Q: What does mBEEF give for V3NbO10 in P1, #1 (remark: doubtful)?
A: The hole conductivity effective mass (directional harmonic mean) is 2.299 m0.

Q: What does WC give for InRh2Nb2Sb in I-42d, #122 (remark: doubtful: the gap is so narrow that the bands may be inverted)?
A: The hole conductivity effective mass (directional harmonic mean) is 0.235 m0.

Q: What does SCAN+rVV10 give for PdSeI2 in P-1, #2 (remark: doubtful: the gap is so narrow that the bands may be inverted)?
A: The hole conductivity effective mass (directional harmonic mean) is 0.636 m0.

Q: What does r2SCAN give for Zn2MgS2Te in Imm2, #44?
A: The hole conductivity effective mass (directional harmonic mean) is 0.593 m0.